r2SCAN predicts that AuBaTeF (P4/nmm, #129) (remark: doubtful: it includes the strain energy of another functional's geometry) has a formation energy from the elements of -2.05 eV per atom.